Task: estimate the PET-OMat-S (machine-learned potential) result for HfZrTiPd2Ni2As4 (Pm).
Answer: atomic volume 16.8 Å^3/atom

Q: What does HSE06 give for ScPd8 (C2/m, monoclinic)?
A: The computed band-gap energy is 0.00 eV.

Task: estimate the PET-MAD-S 1.6+D3(BJ) (machine-learned potential) result for Cs4KAu5 (P4/mmm).
Answer: lowest optical phonon frequency at Γ (imaginary shown as negative) 19.67 cm⁻¹

Q: What does r2SCAN give for the (100) surface of Ga3Al2P3Sb2 (Imm2) (6.1 Å film)?
A: The valence band maximum below the vacuum level is 5.39 eV.

Task: estimate the LDA result for Ni8B3C (P422) (remark: doubtful: it includes the strain energy of another functional's geometry).
Answer: formation energy per atom -0.17 eV atom⁻¹

Task: estimate the r2SCAN result for PbS2 (Pa-3, cubic).
Answer: atomic volume 27.7 Å^3/atom

Task: estimate the PBEsol result for IrAl2 (P-62m, hexagonal).
Answer: bulk modulus 183 GPa

Q: What does LDA give for the (100) facet of CsCuBr3 (I4/mmm, tetragonal) (3.7 Å thin film)?
A: The surface energy is 0.39 J/m2.

Task: estimate the mBEEF result for the (110) surface of ZrTiMoPd (F-43m) (9.1 Å film) (remark: doubtful: it includes the strain energy of another functional's geometry).
Answer: surface energy 2.01 J/m2

Task: estimate the HISS result for the (100) facet of TaNi4Ga (C2/m, monoclinic) (4.2 Å thin film).
Answer: computed band-gap energy 0.00 eV

Q: What does SevenNet-0 (machine-learned potential) give for the (110) facet of TaRuCoGa (F-43m, cubic) (8.5 Å thin film)?
A: The surface energy is 1.58 J/m2.

Q: What does optB88-vdW give for the (001) surface of TiPd2 (I4/mmm) (8.6 Å film) (remark: doubtful: it includes the strain energy of another functional's geometry)?
A: The surface energy is 1.84 J/m2.